| compound | symmetry | case | method | remark | result |
|---|---|---|---|---|---|
| IrKS$_{2}$ | R-3m | V$_\text{K}^{×}$, 28-atom supercell | r²SCAN | - | calculated widest gap near the Fermi level 1.542 eV |
| SeSiY$_{2}$ | I4$_{1}$/amd | - | PBEsol | - | lowest optical phonon at the zone centre (negative if imaginary) 93.28 cm⁻¹ |
| Hg$_{2}$S$_{4}$Si | I-4 | V$_\text{S}^{×}$, 35-site supercell, all Δμ = 0 relative to the elemental phases | r²SCAN | doubtful: it includes the strain energy of another functional's geometry | formation energy 1.69 eV |
| Cs$_{3}$O$_{2}$S$_{2}$V(100) surface | Imm2 | t$_{film}$ = 16.3 Å | PBEsol | - | electron affinity 1.89 eV |
| Al$_{3}$HfPt$_{3}$Zr$_{2}$ | Amm2 | - | rMGGAC | doubtful: the cells may differ in a second way, such as a distortion that only some of them made, so their differences needn't come from the stated change | density of states within about 0.4 eV of the Fermi level 0.567 states/eV per atom |
| Hg$_{8}$SeTe$_{7}$ | P-42m | - | r²SCAN+SOC | - | calculated gap between filled and empty levels 0.000 eV |
| Mg$_{2}$MnO$_{6}$Pb | R3 | Li$_\text{Mg}$ (site 1 of 2), 1 in every 8 substituted | PBEsol0 | - | calculated widest gap near the Fermi level 2.312 eV; calculated gap between filled and empty levels 0.000 eV; net spin moment of the cell 11 μB; largest spin moment on one atom 2.790 μB |
| EuRhSi3 | I4mm | - | MACE-MPA-0 (machine-learned potential) | - | formation energy -0.71 eV per atom |
| Ti2ZnSn | I4/mmm | Ta substituting for Ti, 1 in 18 | r²SCAN+D3(BJ)-ATM+SOC | - | density of states within about 0.4 eV of the Fermi level 0.674 states/eV per atom |
| Al$_{6}$Fe$_{8}$GaIn | Fmmm | - | PBEsol | - | density of states within about 0.4 eV of the Fermi level 1.130 states/eV per atom; spin polarisation near the Fermi level -59.22 %; largest spin moment on one atom 0.820 μB; energy of mixing from Fe4GaAl3 and Fe4InAl3 in the Pmmm structure 7.404 meV/atom |
| monoclinic LaO$_{4}$Ta | P2$_{1}$/c | Hf$_\text{La}$, 1 in every 4 substituted | PBEsol | - | calculated widest gap near the Fermi level 3.526 eV; calculated gap between filled and empty levels 0.000 eV |
| MoV$_{4}$(0001) surface | R-3m | t$_{film}$ = 17.4 Å | r²SCAN | - | mean distance to the nearest neighbour 2.515 Å; distance between the film's outermost nuclei 15.93 Å; shortest distance between two atoms 2.340 Å |
| Sr2Zn4Ga3Ge | C222 | neutral Ga-on-Zn antisite (site 1 of 3), 30-atom cell, from the pure elements | r²SCAN | - | formation energy -0.35 eV |
| CuGaZn$_{3}$(010) surface | Cmcm | t$_{film}$ = 11.5 Å | r²SCAN | - | surface energy 1.02 J/m² |
| CrVO4-type InO$_{4}$V | - | Sc$_\text{V}$, 1 in every 6 substituted | r²SCAN | - | net spin moment of the cell 2 μB; largest spin moment on one atom 0.819 μB |
| BiSb$_{3}$Sc$_{6}$Te$_{2}$ | C2 | - | MACE-MPA-0 (machine-learned potential) | - | formation energy -0.99 eV per atom |
| Mg$_{4}$Ni$_{5}$Sn$_{6}$ | Cm | V$_\text{Mg}^{×}$ (site 3 of 4), 45-site supercell, all Δμ = 0 relative to the elemental phases | BEEF-vdW | doubtful: it includes the strain energy of another functional's geometry | formation energy 1.65 eV |
| AsSn$_{3}$Te$_{2}$ | P-1 | Se$_\text{Te}$, 1 in every 12 substituted | r²SCAN | - | density of states within about 0.4 eV of the Fermi level 0.396 states/eV per atom |
| AlCuNi$_{2}$(100) surface | I-4m2 | t$_{film}$ = 3.6 Å | PBEsol | - | density of states within about 0.2 eV of the Fermi level 0.885 states/eV per atom |
| infinite-layer CaCuO$_{2}$ | - | Nb$_\text{Cu}$, 1 in every 8 substituted | HSE06 | - | density of states within about 0.4 eV of the Fermi level 0.113 states/eV per atom |
| AgCu$_{2}$Ni$_{3}$Sn$_{2}$ | P-4m2 | Pt$_\text{Ag}$, 1 in every 4 substituted | r²SCAN | - | substitution energy -1.27 eV |
| AuLaSSrTe$_{2}$ | Cmcm | Na$_\text{Sr}$, 1 in every 6 substituted | PBEsol | - | substitution energy 2.53 eV |
| Mg3Sc4Ru | P4/mmm | (110) surface, 11.4 Å film | HSE06 | doubtful: it includes the strain energy of another functional's geometry | surface energy 1.35 J/m² |
| Pd5Ni4 | Immm | (001) surface, 10.8 Å film | r²SCAN | - | surface energy 2.14 J/m² |
| GaIn$_{2}$N$_{5}$Sc$_{2}$ | R-3m | V$_\text{Sc}^{×}$, 30-site supercell, all Δμ = 0 relative to the elemental phases | PBEsol | doubtful | formation energy 8.86 eV |
| Au$_{4}$Cu$_{3}$(100) surface | I4/mmm | t$_{film}$ = 4.4 Å | PBEsol | - | surface energy 1.48 J/m² |
| MgLaPdSi2 | I-4m2 | Sn substituting for Si, 1 in 10 | HSEsol | - | density of states within about 0.4 eV of the Fermi level 0.206 states/eV per atom |
| B$_{2}$Ir$_{5}$Mg$_{2}$Ti | P4/mbm | Pt$_\text{Ir}$ (4-fold site), 1 in every 20 substituted | r²SCAN | - | density of states within about 0.4 eV of the Fermi level 0.197 states/eV per atom |
| Cl$_{2}$N$_{3}$SSeV | P-1 | - | optB88-vdW | doubtful: it includes the strain energy of another functional's geometry | energy of mixing from VS2N3Cl2 and VSe2N3Cl2 in the P-1 structure -16.61 meV/atom |
| Te$_{4}$Ti$_{5}$ | I4/m | Hf$_\text{Ti}$ (7-fold site), 1 in every 15 substituted | HSE06 | - | density of states within about 0.4 eV of the Fermi level 0.604 states/eV per atom |
| CdCu$_{2}$Se$_{2}$SnTe$_{2}$ | Fmm2 | Ag$_\text{Cu}$, 1 in every 8 substituted | rev-vdW-DF2 | doubtful: it includes the strain energy of another functional's geometry | substitution energy 0.17 eV |
| MgSn4Te5 | C2/m | Pb substituting for Sn (site 2 of 2), 1 in 12 | HSE06 | - | calculated gap between filled and empty levels 0.196 eV |